Computed values

- wurtzite Al0.67Sc0.33N with Be on 12.5% of the cation sites and compensating vacancies on 4.17% of the N sites, stress-free, one quasi-random Al26Sc16Be6N46 cell: PBEsol longitudinal bulk acoustic wave velocity along the c axis, open circuit 8.15 km/s
- In-Y co-doped wurtzite AlN with 12.5% In and 12.5% Y on the cation sites, stress-free, one quasi-random Al36In6Y6N48 cell: HSE06 longitudinal bulk acoustic wave velocity along the c axis, open circuit 8.69 km/s
- Mg-Hf co-doped wurtzite AlN with 8.33% Mg and 8.33% Hf on the cation sites, (0001) film at 0% biaxial strain, one quasi-random Al40Mg4Hf4N48 cell: PBEsol (remark: not checked against measurements) longitudinal bulk acoustic wave velocity along the c axis, open circuit 8.85 km/s
- La-doped wurtzite Al0.67Sc0.33N with La on 16.7% of cation sites, (0001) film at 0% biaxial strain, one quasi-random Al24Sc16La8N48 cell: r2SCAN (remark: not checked against measurements) longitudinal bulk acoustic wave velocity along the c axis, open circuit 7.39 km/s
- Zn-Hf co-doped wurtzite GaN with 4.17% Zn and 4.17% Hf on the cation sites, stress-free, one quasi-random Ga44Zn2Hf2N48 cell: LDA (remark: not checked against measurements) longitudinal bulk acoustic wave velocity along the c axis, open circuit 7.70 km/s
- Y-doped wurtzite GaN with Y on 33.3% of cation sites, (0001) film at +2% biaxial strain, one quasi-random Ga32Y16N48 cell: LDA (remark: not checked against measurements) longitudinal bulk acoustic wave velocity along the c axis, open circuit 6.43 km/s
- wurtzite AlN with Mg on 8.33% of the cation sites and Si on 8.33% of the cation sites, (0001) film at +3% biaxial strain, one quasi-random Al40Mg4Si4N48 cell: r2SCAN (remark: not checked against measurements) longitudinal bulk acoustic wave velocity along the c axis, open circuit 10.22 km/s
- wurtzite AlN with Sc on 25% of the cation sites, stress-free, one quasi-random Al36Sc12N48 cell: HSE06 longitudinal bulk acoustic wave velocity along the c axis, open circuit 9.37 km/s
- wurtzite AlN with Ca on 8.33% of the cation sites and O on 8.33% of the anion sites, stress-free, one quasi-random Al44Ca4N44O4 cell: HSE06 longitudinal bulk acoustic wave velocity along the c axis, open circuit 10.35 km/s
- Sc-doped wurtzite GaN with Sc on 50% of cation sites, (0001) film at +3% biaxial strain, one quasi-random Ga24Sc24N48 cell: r2SCAN (remark: not checked against measurements) longitudinal bulk acoustic wave velocity along the c axis, open circuit 6.69 km/s
- wurtzite GaN with B on 16.7% of the cation sites, (0001) film at -1% biaxial strain, one quasi-random Ga40B8N48 cell: PBEsol (remark: not checked against measurements) longitudinal bulk acoustic wave velocity along the c axis, open circuit 8.08 km/s
- Lu-doped wurtzite AlN with Lu on 25% of cation sites, stress-free, one quasi-random Al36Lu12N48 cell: r2SCAN longitudinal bulk acoustic wave velocity along the c axis, open circuit 7.36 km/s
- wurtzite AlN with Sc on 16.7% of the cation sites, (0001) film at +2% biaxial strain, one quasi-random Al40Sc8N48 cell: PBEsol (remark: not checked against measurements) longitudinal bulk acoustic wave velocity along the c axis, open circuit 9.11 km/s
- La-doped wurtzite AlN with La on 8.33% of cation sites, (0001) film at +1% biaxial strain, one quasi-random Al44La4N48 cell: r2SCAN (remark: not checked against measurements) longitudinal bulk acoustic wave velocity along the c axis, open circuit 9.62 km/s
- wurtzite AlN with Zn on 16.7% of the cation sites and Ti on 16.7% of the cation sites, (0001) film at +1% biaxial strain, one quasi-random Al32Zn8Ti8N48 cell: r2SCAN (remark: not checked against measurements) longitudinal bulk acoustic wave velocity along the c axis, open circuit 8.86 km/s
- Y-doped wurtzite GaN with Y on 16.7% of cation sites, (0001) film at +1% biaxial strain, one quasi-random Ga40Y8N48 cell: r2SCAN (remark: not checked against measurements) longitudinal bulk acoustic wave velocity along the c axis, open circuit 7.04 km/s
- Gd-doped wurtzite AlN with Gd on 33.3% of cation sites, stress-free, one quasi-random Al32Gd16N48 cell: HSE06 longitudinal bulk acoustic wave velocity along the c axis, open circuit 6.91 km/s
- Gd-doped wurtzite GaN with Gd on 16.7% of cation sites, (0001) film at +3% biaxial strain, one quasi-random Ga40Gd8N48 cell: r2SCAN (remark: not checked against measurements) longitudinal bulk acoustic wave velocity along the c axis, open circuit 6.59 km/s
- Sc-doped wurtzite GaN with Sc on 33.3% of cation sites, (0001) film at +2% biaxial strain, one quasi-random Ga32Sc16N48 cell: LDA (remark: not checked against measurements) longitudinal bulk acoustic wave velocity along the c axis, open circuit 6.74 km/s
- wurtzite AlN doped with Zr (6.25% of cation sites), charge-compensated by cation vacancies (2.08% of cation sites), (0001) film at -2% biaxial strain, one quasi-random Al44Zr3N48 cell: LDA (remark: not checked against measurements) longitudinal bulk acoustic wave velocity along the c axis, open circuit 10.33 km/s
- wurtzite GaN with Ca on 4.17% of the cation sites and Hf on 4.17% of the cation sites, stress-free, one quasi-random Ga44Ca2Hf2N48 cell: r2SCAN (remark: not checked against measurements) longitudinal bulk acoustic wave velocity along the c axis, open circuit 7.52 km/s
- wurtzite GaN doped with Ge (12.5% of cation sites), charge-compensated by cation vacancies (4.17% of cation sites), stress-free, one quasi-random Ga40Ge6N48 cell: HSE06 (remark: not checked against measurements) longitudinal bulk acoustic wave velocity along the c axis, open circuit 7.94 km/s
- ZnO in the wurtzite structure, (0001) film at +2% biaxial strain: r2SCAN+rVV10 (remark: not checked against measurements) longitudinal bulk acoustic wave velocity along the c axis, open circuit 6.10 km/s
- Sc-doped wurtzite GaN with Sc on 37.5% of cation sites, stress-free, one quasi-random Ga30Sc18N48 cell: r2SCAN+rVV10 (remark: not checked against measurements) longitudinal bulk acoustic wave velocity along the c axis, open circuit 7.01 km/s
- Gd-doped wurtzite Ga0.75Sc0.25N with Gd on 4.17% of cation sites, stress-free, one quasi-random Ga34Sc12Gd2N48 cell: PBEsol (remark: not checked against measurements) longitudinal bulk acoustic wave velocity along the c axis, open circuit 6.82 km/s
- Ca-Ti co-doped wurtzite GaN with 8.33% Ca and 8.33% Ti on the cation sites, (0001) film at +2% biaxial strain, one quasi-random Ga40Ca4Ti4N48 cell: r2SCAN (remark: not checked against measurements) longitudinal bulk acoustic wave velocity along the c axis, open circuit 7.31 km/s
- wurtzite AlN with Zn on 8.33% of the cation sites and Hf on 8.33% of the cation sites, (0001) film at +1% biaxial strain, one quasi-random Al40Zn4Hf4N48 cell: r2SCAN+rVV10 (remark: not checked against measurements) longitudinal bulk acoustic wave velocity along the c axis, open circuit 8.82 km/s
- wurtzite GaN with Si on 12.5% of the cation sites and compensating vacancies on 4.17% of the cation sites, stress-free, one quasi-random Ga40Si6N48 cell: r2SCAN+rVV10 (remark: not checked against measurements) longitudinal bulk acoustic wave velocity along the c axis, open circuit 8.27 km/s
- Sr-doped wurtzite ZnO with Sr on 8.33% of cation sites, stress-free, one quasi-random Zn44Sr4O48 cell: r2SCAN (remark: not checked against measurements) longitudinal bulk acoustic wave velocity along the c axis, open circuit 6.13 km/s
- wurtzite GaN with Ca on 12.5% of the cation sites and Zr on 12.5% of the cation sites, stress-free, one quasi-random Ga36Ca6Zr6N48 cell: PBEsol (remark: not checked against measurements) longitudinal bulk acoustic wave velocity along the c axis, open circuit 6.71 km/s
- wurtzite ZnO doped with Ge (4.17% of cation sites), charge-compensated by cation vacancies (4.17% of cation sites), stress-free, one quasi-random Zn44Ge2O48 cell: r2SCAN (remark: not checked against measurements) longitudinal bulk acoustic wave velocity along the c axis, open circuit 6.13 km/s
- wurtzite AlN with Mg on 25% of the cation sites and Zr on 25% of the cation sites, with the dopants filling adjacent basal planes in turn, stress-free, Al24Mg12Zr12N48 cell: r2SCAN+rVV10 longitudinal bulk acoustic wave velocity along the c axis, open circuit 8.20 km/s